Calculated properties

α-quartz SiO2 (10-10) slab, vicinal silanol coverage 7.6 nm⁻², etch step (*O)2Si(OH)2 + H2O(g) + H2O(g) → (*O)Si(OH)3 + *OH + H2O(g) (H2O breaking the Si-O back bond, with a second H2O as the proton's relay; once the site has reacted with 1 H2O), 1.31 nm² surface cell
functional: HSE06-D3(BJ)//r²SCAN+rVV10 with a ωB97M-V cluster correction
remark: not checked against measurements
E(slab with both reactants co-adsorbed) − E(slab) − ΣE(isolated molecules): -1.30 eV
ΣE(isolated products) − ΣE(isolated reactants): 0.27 eV
E(adsorbed products) − E(separated reactants): -0.16 eV